Simulation summary

Within MACE-MPA-0 (machine-learned potential), hexagonal Gd1 Ge1 Pd1 in P-62m, #189 is found to have an energy of formation of -0.88 eV per atom.

Within WC, TiAl3-type VPt3 is found to have a density of states within about 0.2 eV of the Fermi level of 0.934 states/eV per atom, a mean Fermi velocity of 3.095 10⁵ m/s, a spin polarisation near the Fermi level of 31.02 % and a largest spin moment on one atom of 0.615 μB. In experiments on VPt3 (phase not stated), the ordered moment is 1 μB (for V, 1.7 K, atomically ordered).